Simulation summary

HSE06 hybrid DFT gives the Zn_Al–Zn_Al pair in 2H-AlN (charge -1, spin 1/2, about Cs symmetry, nucleus: Zn with 4 N at 1.99 to 2.04 Å, part of the defect, 2.03 Å from the atom with the most spin) a ⁶⁷Zn electric quadrupole coupling e²qQ/h of 20.0 MHz, a ηQ of 0.80, a net spin within the atom's Voronoi cell of 0.030 electrons, a spin-up minus spin-down s occupation in the atom's PAW sphere of -0.007 electrons, an atomic p spin population ρp (PAW sphere) of 0.008 electrons and a d-projected spin magnetization within the atom's PAW sphere of 0.033 electrons. DD-PBE0 on HSE06 geometries gives a K-for-Zn substitution in zinc oxide (charge 0, spin 1/2, about Cs symmetry, nucleus: Zn with 4 O at 1.95 to 1.98 Å, 3.32 Å from the atom with the most spin) a ⁶⁷Zn electric quadrupole coupling e²qQ/h of -3.60 MHz and a net spin within the atom's Voronoi cell of -0.002 electrons. HSE06 hybrid DFT predicts that the H_i–Zn_Sn pair in rutile SnO2 [P42/mnm] (charge 0, spin 1/2, about C1 symmetry, nucleus: Zn with 4 O at 1.95 to 2.18 Å, part of the defect, 2.35 Å from the atom with the most spin) has a ⁶⁷Zn electric quadrupole coupling e²qQ/h of 24.0 MHz, a ηQ of 0.55, a net spin within the atom's Voronoi cell of -0.003 electrons, a spin-up minus spin-down s occupation in the atom's PAW sphere of -0.001 electrons and an atomic p spin population ρp (PAW sphere) of -0.002 electrons.